{"formula": "TaYB4", "sg": "P6/mmm", "xc": "DFT (r2SCAN)", "plasma energy [eV]": 4.65, "vF,rms [×10⁵ m/s]": 7.77, "ρ0 × λ [×10⁻¹⁶ Ω m²]": 18.5, "minimum unscreened plasma frequency [eV]": 3.68, "max. plasma freq. [eV]": 5.06, "resistivity–mean free path product along the best axis [×10⁻¹⁶ Ω m²]": 15.7}
{"formula": "ZnIr3Ti2", "sg": "P4/mmm", "xc": "DFT (r2SCAN)", "plasma energy [eV]": 4.82, "vF,rms [×10⁵ m/s]": 4.50, "ρ0 × λ [×10⁻¹⁶ Ω m²]": 11.0, "minimum unscreened plasma frequency [eV]": 4.28, "max. plasma freq. [eV]": 5.74, "resistivity–mean free path product along the best axis [×10⁻¹⁶ Ω m²]": 7.47}
{"formula": "MgPd2In2", "sg": "P-3m1", "xc": "DFT (r2SCAN)", "plasma energy [eV]": 6.57, "vF,rms [×10⁵ m/s]": 10.0, "ρ0 × λ [×10⁻¹⁶ Ω m²]": 11.7, "minimum unscreened plasma frequency [eV]": 6.50, "max. plasma freq. [eV]": 6.72, "resistivity–mean free path product along the best axis [×10⁻¹⁶ Ω m²]": 11.4}
{"formula": "ZnPd3Sb8", "sg": "R-3", "xc": "DFT (r2SCAN)", "plasma energy [eV]": 3.84, "vF,rms [×10⁵ m/s]": 5.34, "ρ0 × λ [×10⁻¹⁶ Ω m²]": 18.8, "minimum unscreened plasma frequency [eV]": 3.78, "max. plasma freq. [eV]": 3.95, "resistivity–mean free path product along the best axis [×10⁻¹⁶ Ω m²]": 18.5}
{"formula": "SnPd2Ca2", "sg": "Immm", "xc": "DFT (r2SCAN)", "plasma energy [eV]": 4.57, "vF,rms [×10⁵ m/s]": 6.36, "ρ0 × λ [×10⁻¹⁶ Ω m²]": 16.7, "minimum unscreened plasma frequency [eV]": 2.23, "max. plasma freq. [eV]": 6.79, "resistivity–mean free path product along the best axis [×10⁻¹⁶ Ω m²]": 8.67}
{"formula": "Zn3Sr", "sg": "Cmcm", "xc": "DFT (r2SCAN)", "plasma energy [eV]": 4.77, "vF,rms [×10⁵ m/s]": 6.74, "ρ0 × λ [×10⁻¹⁶ Ω m²]": 15.5, "minimum unscreened plasma frequency [eV]": 3.48, "max. plasma freq. [eV]": 5.68, "resistivity–mean free path product along the best axis [×10⁻¹⁶ Ω m²]": 11.6}
{"formula": "La2PdAgSb4", "sg": "P-4m2", "xc": "r2SCAN+rVV10", "plasma energy [eV]": 4.01, "vF,rms [×10⁵ m/s]": 5.37, "ρ0 × λ [×10⁻¹⁶ Ω m²]": 18.5, "minimum unscreened plasma frequency [eV]": 2.44, "max. plasma freq. [eV]": 4.60, "resistivity–mean free path product along the best axis [×10⁻¹⁶ Ω m²]": 14.7}
{"formula": "IrRh5Hf4", "sg": "C2/m", "xc": "DFT (r2SCAN)", "plasma energy [eV]": 3.13, "vF,rms [×10⁵ m/s]": 4.13, "ρ0 × λ [×10⁻¹⁶ Ω m²]": 22.5, "minimum unscreened plasma frequency [eV]": 2.79, "max. plasma freq. [eV]": 3.53, "resistivity–mean free path product along the best axis [×10⁻¹⁶ Ω m²]": 19.0}
{"formula": "MnAgLa2Se5", "sg": "Cmcm", "xc": "DFT (r2SCAN)", "plasma energy [eV]": 1.53, "vF,rms [×10⁵ m/s]": 2.82, "ρ0 × λ [×10⁻¹⁶ Ω m²]": 64.8, "minimum unscreened plasma frequency [eV]": 1.04, "max. plasma freq. [eV]": 2.00, "resistivity–mean free path product along the best axis [×10⁻¹⁶ Ω m²]": 41.1}
{"formula": "Pd4NiSr2Ge3", "sg": "P-4m2", "xc": "DFT (r2SCAN)", "plasma energy [eV]": 3.56, "vF,rms [×10⁵ m/s]": 4.14, "ρ0 × λ [×10⁻¹⁶ Ω m²]": 17.4, "minimum unscreened plasma frequency [eV]": 2.09, "max. plasma freq. [eV]": 4.10, "resistivity–mean free path product along the best axis [×10⁻¹⁶ Ω m²]": 13.5}
{"formula": "BiSn2In2", "sg": "I4/mmm", "xc": "r2SCAN+rVV10", "plasma energy [eV]": 8.08, "vF,rms [×10⁵ m/s]": 12.5, "ρ0 × λ [×10⁻¹⁶ Ω m²]": 9.84, "minimum unscreened plasma frequency [eV]": 6.84, "max. plasma freq. [eV]": 8.63, "resistivity–mean free path product along the best axis [×10⁻¹⁶ Ω m²]": 8.65}
{"formula": "Zn4Pt5Zr", "sg": "P4/mmm", "xc": "DFT (r2SCAN)", "plasma energy [eV]": 5.34, "vF,rms [×10⁵ m/s]": 6.40, "ρ0 × λ [×10⁻¹⁶ Ω m²]": 12.2, "minimum unscreened plasma frequency [eV]": 4.64, "max. plasma freq. [eV]": 5.66, "resistivity–mean free path product along the best axis [×10⁻¹⁶ Ω m²]": 10.1}
{"formula": "BaAg2Zn3", "sg": "P6/mmm", "xc": "DFT (r2SCAN)", "plasma energy [eV]": 5.43, "vF,rms [×10⁵ m/s]": 7.00, "ρ0 × λ [×10⁻¹⁶ Ω m²]": 12.9, "minimum unscreened plasma frequency [eV]": 4.67, "max. plasma freq. [eV]": 6.71, "resistivity–mean free path product along the best axis [×10⁻¹⁶ Ω m²]": 9.19}
{"formula": "Sn2Ni4Mg3", "sg": "P-3m1", "xc": "DFT (r2SCAN)", "plasma energy [eV]": 4.86, "vF,rms [×10⁵ m/s]": 5.68, "ρ0 × λ [×10⁻¹⁶ Ω m²]": 12.5, "minimum unscreened plasma frequency [eV]": 3.46, "max. plasma freq. [eV]": 5.43, "resistivity–mean free path product along the best axis [×10⁻¹⁶ Ω m²]": 10.4}
{"formula": "BaSi6", "sg": "Im-3m", "xc": "DFT (r2SCAN)", "plasma energy [eV]": 4.02, "vF,rms [×10⁵ m/s]": 6.80, "ρ0 × λ [×10⁻¹⁶ Ω m²]": 21.7}
{"formula": "RhLuGe", "sg": "Pnma", "xc": "DFT (r2SCAN)", "plasma energy [eV]": 3.01, "vF,rms [×10⁵ m/s]": 4.31, "ρ0 × λ [×10⁻¹⁶ Ω m²]": 24.4, "minimum unscreened plasma frequency [eV]": 2.49, "max. plasma freq. [eV]": 3.47, "resistivity–mean free path product along the best axis [×10⁻¹⁶ Ω m²]": 17.9}
{"formula": "PdTaTi2", "sg": "P4/mmm", "xc": "DFT (r2SCAN)", "plasma energy [eV]": 5.25, "vF,rms [×10⁵ m/s]": 4.62, "ρ0 × λ [×10⁻¹⁶ Ω m²]": 8.61, "minimum unscreened plasma frequency [eV]": 3.77, "max. plasma freq. [eV]": 5.85, "resistivity–mean free path product along the best axis [×10⁻¹⁶ Ω m²]": 7.13}
{"formula": "SnGeSb2", "sg": "R-3m", "xc": "r2SCAN+rVV10", "plasma energy [eV]": 9.25, "vF,rms [×10⁵ m/s]": 13.8, "ρ0 × λ [×10⁻¹⁶ Ω m²]": 8.33, "minimum unscreened plasma frequency [eV]": 9.21, "max. plasma freq. [eV]": 9.27, "resistivity–mean free path product along the best axis [×10⁻¹⁶ Ω m²]": 8.28}
{"formula": "Pt6PdCo2", "sg": "C2/m", "xc": "DFT (r2SCAN)", "plasma energy [eV]": 4.19, "vF,rms [×10⁵ m/s]": 3.31, "ρ0 × λ [×10⁻¹⁶ Ω m²]": 10.8, "minimum unscreened plasma frequency [eV]": 4.02, "max. plasma freq. [eV]": 4.39, "resistivity–mean free path product along the best axis [×10⁻¹⁶ Ω m²]": 9.66}
{"formula": "Pt9Nb2Sc", "sg": "P4/mmm", "xc": "DFT (r2SCAN)", "plasma energy [eV]": 2.55, "vF,rms [×10⁵ m/s]": 2.46, "ρ0 × λ [×10⁻¹⁶ Ω m²]": 20.9, "minimum unscreened plasma frequency [eV]": 1.60, "max. plasma freq. [eV]": 2.92, "resistivity–mean free path product along the best axis [×10⁻¹⁶ Ω m²]": 15.9}
{"formula": "Al4ZnCu3Y2", "sg": "P-4m2", "xc": "DFT (r2SCAN)", "plasma energy [eV]": 5.50, "vF,rms [×10⁵ m/s]": 7.02, "ρ0 × λ [×10⁻¹⁶ Ω m²]": 12.0, "minimum unscreened plasma frequency [eV]": 4.96, "max. plasma freq. [eV]": 5.75, "resistivity–mean free path product along the best axis [×10⁻¹⁶ Ω m²]": 11.0}
{"formula": "CePa3Se8", "sg": "R-3m", "xc": "r2SCAN+rVV10", "plasma energy [eV]": 0.79, "vF,rms [×10⁵ m/s]": 1.23, "ρ0 × λ [×10⁻¹⁶ Ω m²]": 116, "minimum unscreened plasma frequency [eV]": 0.28, "max. plasma freq. [eV]": 0.95, "resistivity–mean free path product along the best axis [×10⁻¹⁶ Ω m²]": 82.4}
{"formula": "Nd2CdGe2", "sg": "P4/mbm", "xc": "DFT (r2SCAN)", "plasma energy [eV]": 2.71, "vF,rms [×10⁵ m/s]": 4.59, "ρ0 × λ [×10⁻¹⁶ Ω m²]": 32.8, "minimum unscreened plasma frequency [eV]": 2.46, "max. plasma freq. [eV]": 3.14, "resistivity–mean free path product along the best axis [×10⁻¹⁶ Ω m²]": 22.8}
{"formula": "YMgTe2", "sg": "Amm2", "xc": "r2SCAN+rVV10", "plasma energy [eV]": 0.79, "vF,rms [×10⁵ m/s]": 2.15, "ρ0 × λ [×10⁻¹⁶ Ω m²]": 185, "minimum unscreened plasma frequency [eV]": 0.23, "max. plasma freq. [eV]": 1.01, "resistivity–mean free path product along the best axis [×10⁻¹⁶ Ω m²]": 117}
{"formula": "PdKSb2", "sg": "R3m", "xc": "r2SCAN+rVV10", "plasma energy [eV]": 3.51, "vF,rms [×10⁵ m/s]": 7.04, "ρ0 × λ [×10⁻¹⁶ Ω m²]": 28.5, "minimum unscreened plasma frequency [eV]": 1.16, "max. plasma freq. [eV]": 4.22, "resistivity–mean free path product along the best axis [×10⁻¹⁶ Ω m²]": 19.8}
{"formula": "AgPd5Mg4", "sg": "P4/mmm", "xc": "DFT (r2SCAN)", "plasma energy [eV]": 6.04, "vF,rms [×10⁵ m/s]": 8.76, "ρ0 × λ [×10⁻¹⁶ Ω m²]": 12.6, "minimum unscreened plasma frequency [eV]": 5.11, "max. plasma freq. [eV]": 6.45, "resistivity–mean free path product along the best axis [×10⁻¹⁶ Ω m²]": 10.6}
{"formula": "BaNiO3-type TiBaS3", "xc": "DFT (r2SCAN)", "plasma energy [eV]": 0.49, "vF,rms [×10⁵ m/s]": 2.13, "ρ0 × λ [×10⁻¹⁶ Ω m²]": 475, "minimum unscreened plasma frequency [eV]": 0.47, "max. plasma freq. [eV]": 0.53, "resistivity–mean free path product along the best axis [×10⁻¹⁶ Ω m²]": 437}
{"formula": "In3Ag5", "sg": "C2/c", "xc": "DFT (r2SCAN)", "plasma energy [eV]": 6.25, "vF,rms [×10⁵ m/s]": 10.7, "ρ0 × λ [×10⁻¹⁶ Ω m²]": 14.3, "minimum unscreened plasma frequency [eV]": 5.97, "max. plasma freq. [eV]": 6.51, "resistivity–mean free path product along the best axis [×10⁻¹⁶ Ω m²]": 13.4}
{"formula": "ZrIrSi2", "sg": "Cmcm", "xc": "DFT (r2SCAN)", "plasma energy [eV]": 4.18, "vF,rms [×10⁵ m/s]": 4.39, "ρ0 × λ [×10⁻¹⁶ Ω m²]": 13.5, "minimum unscreened plasma frequency [eV]": 2.93, "max. plasma freq. [eV]": 5.06, "resistivity–mean free path product along the best axis [×10⁻¹⁶ Ω m²]": 9.97}
{"formula": "Pd5Zr4Ca", "sg": "P4/mmm", "xc": "DFT (r2SCAN)", "plasma energy [eV]": 4.04, "vF,rms [×10⁵ m/s]": 3.96, "ρ0 × λ [×10⁻¹⁶ Ω m²]": 13.0, "minimum unscreened plasma frequency [eV]": 1.97, "max. plasma freq. [eV]": 4.75, "resistivity–mean free path product along the best axis [×10⁻¹⁶ Ω m²]": 9.46}
{"formula": "La5GaBi2", "sg": "Pbam", "xc": "r2SCAN+rVV10", "plasma energy [eV]": 1.77, "vF,rms [×10⁵ m/s]": 2.17, "ρ0 × λ [×10⁻¹⁶ Ω m²]": 38.1, "minimum unscreened plasma frequency [eV]": 1.49, "max. plasma freq. [eV]": 1.96, "resistivity–mean free path product along the best axis [×10⁻¹⁶ Ω m²]": 32.0}
{"formula": "Ho4Ni10Ga21", "sg": "C2/m", "xc": "DFT (r2SCAN)", "plasma energy [eV]": 3.66, "vF,rms [×10⁵ m/s]": 5.26, "ρ0 × λ [×10⁻¹⁶ Ω m²]": 20.5, "minimum unscreened plasma frequency [eV]": 1.78, "max. plasma freq. [eV]": 5.56, "resistivity–mean free path product along the best axis [×10⁻¹⁶ Ω m²]": 9.32}